{"formula": "Ag1 Ge1 Li2 (10-11)", "sg": "R-3m, rhombohedral", "case": "Li termination above Ag and Ge", "xc": "r2SCAN", "workfunction [eV]": 3.59}
{"formula": "MnP-type ZrTe (100)", "case": "Te termination above Zr", "xc": "r2SCAN", "workfunction [eV]": 4.61}
{"formula": "Mo1 Ni1 P8 (10-10)", "sg": "P-31c, trigonal", "case": "2 P termination above 2 P and 2 Ni", "xc": "r2SCAN", "workfunction [eV]": 5.21}
{"formula": "Cr2GeC MAX phase (10-11)", "case": "Cr termination above C", "xc": "r2SCAN", "workfunction [eV]": 4.41}
{"formula": "In3 Rh2 Ti3 (11-20)", "sg": "P-62m, hexagonal", "case": "2 Rh termination above Ti", "xc": "r2SCAN", "workfunction [eV]": 4.46}
{"formula": "Cr2 Te6 Ti1 (40-1)", "sg": "C2/m, monoclinic", "case": "Te termination above Te, Cr, Te and Ti", "xc": "r2SCAN+rVV10", "workfunction [eV]": 5.38}
{"formula": "cubic perovskite BaBiO3 (100)", "case": "BiO2 termination above BaO", "xc": "r2SCAN", "workfunction [eV]": 4.64}
{"formula": "Fe3 Ge1 (111)", "sg": "Pm-3m, cubic", "case": "Fe3 Ge1 termination above Fe3 Ge1", "xc": "r2SCAN", "workfunction [eV]": 4.65}
{"formula": "PdH", "sg": "Fm-3m", "case": "(331) surface, ending in half a plane of H over Pd", "xc": "r2SCAN", "workfunction [eV]": 4.99}
{"formula": "Co1 Dy2 Ga8 (001)", "sg": "P4/mmm, tetragonal", "case": "DyGa termination above 2 Ga", "xc": "r2SCAN", "workfunction [eV]": 3.48}
{"formula": "B3 Ti2 (110)", "sg": "Cmcm, orthorhombic", "case": "Ti termination above Ti and B", "xc": "r2SCAN", "workfunction [eV]": 3.98}
{"formula": "Ge2 Mn1 Rh1 Sr1 (103)", "sg": "I-4m2, tetragonal", "case": "Rh termination above Ge", "xc": "r2SCAN", "workfunction [eV]": 3.92}
{"formula": "Ga1 Pt1 Sc1 (100)", "sg": "Pnma, orthorhombic", "case": "Sc termination above Ga", "xc": "r2SCAN", "workfunction [eV]": 2.92}
{"formula": "N4 S1 Sr8 (311)", "sg": "F-43m, cubic", "case": "a half-occupied layer of Sr termination above Sr and Sr", "xc": "r2SCAN+rVV10", "workfunction [eV]": 2.20}
{"formula": "Ca1 Si2 Zn2 (101)", "sg": "I4/mmm, tetragonal", "case": "Zn termination above Si", "xc": "r2SCAN", "workfunction [eV]": 4.60}
{"formula": "Ag2 Ba1 Sr1 (011)", "sg": "Amm2, orthorhombic", "case": "Ba termination above Ag", "xc": "r2SCAN", "workfunction [eV]": 2.13}
{"formula": "In8 Ir1 La2 (113)", "sg": "P4/mmm, tetragonal", "case": "2 In termination above LaIn", "xc": "r2SCAN", "workfunction [eV]": 3.76}
{"formula": "Co2HfGa", "sg": "Fm-3m", "case": "(100) surface, ending in HfGa over 2 Co", "xc": "r2SCAN", "workfunction [eV]": 3.44}
{"formula": "C40 TaGe2", "sg": "P6422", "case": "(11-21) surface, ending in TaGe2 over TaGe2 and TaGe2", "xc": "r2SCAN", "workfunction [eV]": 4.37}
{"formula": "Mg17 Y2 (0001)", "sg": "R-3m, rhombohedral", "case": "Y2Mg6 termination above Mg", "xc": "r2SCAN", "workfunction [eV]": 3.89}
{"formula": "Ba3 O9 Sc2 Ta1 (10-10)", "sg": "P-3m1, trigonal", "case": "2 O termination above BaScO, 2 O and BaTaO", "xc": "r2SCAN", "workfunction [eV]": 5.49}
{"formula": "Al8 Ca1 Cu4 (110)", "sg": "I4/mmm, tetragonal", "case": "CaCu2 termination above 2 Al", "xc": "r2SCAN", "workfunction [eV]": 2.96}
{"formula": "TiV3N4", "sg": "Pm-3m", "case": "(210) surface, ending in TiVN2 over V2N2", "xc": "r2SCAN", "workfunction [eV]": 3.20}
{"formula": "Ba1 Ge1 P1 Rh2 (103)", "sg": "I4mm, tetragonal", "case": "Rh termination above P", "xc": "r2SCAN", "workfunction [eV]": 3.68}
{"formula": "B1 Co6 Si2 (0001)", "sg": "P-62m, hexagonal", "case": "Co3B termination above Co3Si2", "xc": "r2SCAN", "workfunction [eV]": 4.02}
{"formula": "Ag1 In1 Se2 (0001)", "sg": "R-3m, rhombohedral", "case": "a half-occupied layer of Ag termination above Se", "xc": "r2SCAN", "workfunction [eV]": 4.33}
{"formula": "Y2Mn2B2C", "sg": "C2/m", "case": "(001) surface, ending in Y over B", "xc": "r2SCAN", "workfunction [eV]": 2.85}
{"formula": "Ge1 La1 Sc1 (101)", "sg": "I4/mmm, tetragonal", "case": "Ge termination above Sc", "xc": "r2SCAN", "workfunction [eV]": 4.16}
{"formula": "Yb2O2Se", "sg": "P-3m1", "case": "(10-10) surface, ending in half a plane of Se over YbO", "xc": "r2SCAN", "workfunction [eV]": 5.66}
{"formula": "MnP-type CoAs (101)", "case": "As termination above Co2As", "xc": "r2SCAN", "workfunction [eV]": 5.13}
{"formula": "B1 Ti1 (101)", "sg": "Pnma, orthorhombic", "case": "Ti termination above Ti and B", "xc": "r2SCAN", "workfunction [eV]": 3.09}
{"formula": "P12 Ru4 Y1 (211)", "sg": "Im-3, cubic", "case": "P termination above YRu (out of YRu2) and P", "xc": "r2SCAN", "workfunction [eV]": 4.43}